cubic potassium hexachlorotellurate(IV) (space group Fm-3m) by DFT-HSE06 → calculated Eg (direct) 3.42 eV